1. monoclinic Nb₂Se₃ in P2₁/m, No. 11: DFT (PBEsol) calculated density 7.19 g cm⁻³, E_hull (compound itself excluded from the hull) 21 meV per atom, DOS at EF 0.41 per eV per atom [measured: density 7.012 g/cm³ (Mo2S3 type, X-ray density, X-ray diffraction)]
2. perovskite ScNdO₃: r2SCAN+U calculated density 6.07 g cm⁻³, E_hull (compound itself excluded from the hull) -47 meV per atom [measured: density 6.122 g/cm³ (perovskite, from unit-cell volume)]
3. orthorhombic SrCaC₂O₆ in Pmc2₁, No. 26: r2SCAN+rVV10 calculated density 3.47 g cm⁻³, E_hull (compound itself excluded from the hull) 7 meV per atom, atomization energy per atom 6.16 eV atom⁻¹
4. hexagonal AlCo₅ in P6̄2m, No. 189: DFT (r2SCAN) calculated density 8.03 g cm⁻³, E_hull (compound itself excluded from the hull) 104 meV per atom, atomization energy per atom 4.61 eV atom⁻¹, DOS at EF 0.53 per eV per atom
5. orthorhombic MoYB₄ in Pbam, No. 55, spin-unpolarized: DFT (r2SCAN) calculated density 5.96 g cm⁻³, atomization energy per atom 6.43 eV atom⁻¹
6. Zn2TiON2 in P21: DFT (r2SCAN) calculated density 5.15 g cm⁻³, E_hull (compound itself excluded from the hull) -11 meV per atom, atomization energy per atom 4.61 eV atom⁻¹
7. rhombohedral Pd₃Se₂ in R32, No. 155: DFT (r2SCAN) calculated density 8.38 g cm⁻³, E_hull (compound itself excluded from the hull) 16 meV per atom, atomization energy per atom 3.78 eV atom⁻¹, DOS at EF 0.37 per eV per atom
8. monoclinic HfCuF₆ in C2/m, No. 12: r2SCAN+U calculated density 4.75 g cm⁻³, E_hull (compound itself excluded from the hull) 37 meV per atom
9. HoCu4Al8 in I4/mmm: DFT (r2SCAN) calculated density 5.44 g cm⁻³, E_hull (compound itself excluded from the hull) -7 meV per atom, DOS at EF 0.25 per eV per atom
10. Ag3FeV2O8 in C2/c: r2SCAN+U calculated density 5.63 g cm⁻³, E_hull (compound itself excluded from the hull) -4 meV per atom
11. InMo3Se3 in P63/m: DFT (r2SCAN) calculated density 6.67 g cm⁻³, E_hull (compound itself excluded from the hull) -4 meV per atom, atomization energy per atom 4.36 eV atom⁻¹
12. rhombohedral InGeSe in R3̄m, No. 166: r2SCAN+rVV10 calculated density 5.41 g cm⁻³, E_hull (compound itself excluded from the hull) 6 meV per atom, atomization energy per atom 3.57 eV atom⁻¹